DFT results

Within DFT (r2SCAN), Os₂Re₂ZrY [Cmc2₁] (face: (1 1 0)) is found to have a surface energy of the lowest termination of (110) of 1.96 J/m² and a work function of the lowest termination of (110) of 3.07 eV.

Within DFT (r2SCAN), silicon nitride (Si₃N₄) [R3̄] (face: (1 1 0)) is found to have a surface energy of the lowest termination of (110) of 0.80 J/m².